Calculated properties

Within LDA, Bi3Al5Se3 (space group Pmm2) is found to have a cell volume per atom of 29 Å³ per atom. ordered FrAu3Se1.5S0.5 (space group Cm) was studied in PET-MAD-S 1.6+D3(BJ) (machine-learned potential) (remark: doubtful: it relaxed to a cell whose proportions differ from the given one's by over 8%), where its cell volume per atom equals 30 Å³ per atom.